Q: What does DFT (PBEsol) give for tetragonal Ta₈Si (I4/mmm, tetragonal)?
A: The softest optical mode frequency at q = 0 (negative if unstable) is 50.18 cm-1.

Task: estimate the DFT (r2SCAN) result for rhombohedral ordered In₀.₅Ga₂.₅BP₄ (R3m, rhombohedral) (uniaxially strained by +1.6% along [0001], zero transverse strain).
Answer: ⟨dNN⟩ 2.238 Å, shortest bond length from B to its first coordination sphere 1.971 Å and maximum first-shell B–neighbour separation r_max 1.972 Å

Q: What does DFT (LDA) give for orthorhombic AuS₂Cl (C222₁, orthorhombic) (in the AuS₂Br lattice) (remark: doubtful: it relaxed to a cell whose proportions differ from the given one's by over 8%)?
A: The computed direct band gap is 0.831 eV.

Task: estimate the PBEsol+D3(BJ) result for cubic rubidium trifluorocadmate.
Answer: average volume per atom 17 Å³ per atom

Q: What does DFT (r2SCAN) give for monoclinic ordered Ga₀.₃₇₅Al₀.₆₂₅As (Cm, monoclinic) (+0.75% [001] uniaxial strain)?
A: The length of lattice vector a is 13.91 Å, the unit-cell parameter b is 8.007 Å, the c is 7.000 Å, the density is 4.272 g/cc, the ⟨dNN⟩ is 2.457 Å and the shortest bond length from Al to its first coordination sphere is 2.453 Å.

Task: estimate the hybrid DFT (HSE06) result for cubic GaNi₂Mg (Fm3̄m, cubic) (in the MgPd₂Ga lattice) (remark: doubtful).
Answer: net spin moment 0.3 μB per atom

Task: estimate the TPSS result for 2H-niobium(IV) selenide (+1% [112̄0] uniaxial strain).
Answer: N(E) within ~0.2 eV of EF 0.953 states/eV per atom

Q: What does hybrid DFT (HSE06) give for tetragonal InIr₄Ca₂Si₃ (P4̄m2, tetragonal)?
A: The average volume per atom is 18 Å³ per atom.

Task: estimate the MACE-MPA-0 (machine-learned potential) result for rhombohedral Sn₂AgSb (R3̄m, rhombohedral).
Answer: elastic tensor component C44 22.26 GPa, Poisson's ratio from the Hill-averaged bulk and shear moduli 0.377, longitudinal sound speed in the polycrystalline material 2.725 km s⁻¹, polycrystalline transverse sound velocity 1.210 km s⁻¹ and elastic-constant Debye temperature TD 135.8 K

Task: estimate the MS1 result for tetragonal AsGaO₂S (P4mm, tetragonal).
Answer: harmonic average of the effective mass of holes over crystal directions 0.586 mₑ

Q: What does DFT (PBEsol) give for rhombohedral Sn₄Ag₃ (R3̄m, rhombohedral) (remark: doubtful: the k-mesh, or the interpolation on it, may be too coarse)?
A: The N(E) within ~0.2 eV of EF is 0.433 states/eV per atom.

Task: estimate the PBEsol+D3 result for Au2ClF3 (C2) (C2 order with 38% unlike pairs).
Answer: computed band gap 0.2 eV